Simulation summary

[r2SCAN with semicore states] amorphous phase of InGaZnO4 (270 K/ps quench), O atom (bonded to 2 In and 2 Zn at 1.92 to 2.21 Å), sample 3, generated by quenching, no defect introduced (remark: such values missed their lab check; a learned potential made the glass): electric quadrupole coupling constant C_Q of the O-17 nucleus = 3.65 MHz
[DFT-r2SCAN] In-Zn-O in the amorphous phase (In:Zn at. ratio 1:3), O atom (bonded to 1 In and 3 Zn; 3.40 Å from the defect) at an O vacancy holding one H (charge -1; as H on metal; the missing O was bonded to 1 In and 3 Zn; nearest metals Zn at 1.5 Å, Zn at 1.7 Å, Zn at 1.8 Å, Zn at 2.6 Å and Zn at 2.9 Å) (remark: such values missed their lab check; a learned potential made the glass; metals trap two of the electrons, and in HSE06 such forms are almost never as stable as charge +1): electric quadrupole coupling constant C_Q of the O-17 nucleus = -2.48 MHz, quadrupole asymmetry parameter η = 0.55
[HSE06 on r2SCAN geometries] amorphous In-Ga-Zn-O (In:Ga:Zn = 2:1:1), O atom (bonded to 2 In and 2 Ga; 3.13 Å from the defect) at an O vacancy (charge +2; the missing O was bonded to 2 In, 1 Ga and 1 Zn; nearest metals In at 2.1 Å, Zn at 2.4 Å, Ga at 2.4 Å, In at 2.7 Å and In at 3.5 Å) (remark: such values missed their lab check; a learned potential made the glass; the structure isn't a minimum in HSE06): electric quadrupole coupling constant C_Q of the O-17 nucleus = 3.48 MHz
[DFT-r2SCAN] amorphous In-Ga-Zn-O (In:Ga:Zn = 1:3:2), O atom (bonded to 1 In, 1 Ga and 1 Zn; 2.72 Å from the defect) at an O vacancy holding two H (charge 0; as two H on metals; the missing O was bonded to 2 In, 1 Ga and 1 Zn; nearest metals In at 1.6 Å, Ga at 1.8 Å, Zn at 2.7 Å, In at 3.3 Å and Ga at 3.8 Å) (remark: such values missed their lab check; a learned potential made the glass; the structure isn't a minimum in HSE06; includes a lasting rearrangement of the glass): electric quadrupole coupling constant C_Q of the O-17 nucleus = 4.43 MHz, quadrupole asymmetry parameter η = 0.68